HSE12s run on Fe4CoNi (P2/m) (remark: doubtful: the cell and its end members may not have kept one structure) finished: Fe2Co–Fe2Ni mixing energy (I4/mmm endmembers as reference) = -8.942 meV/atom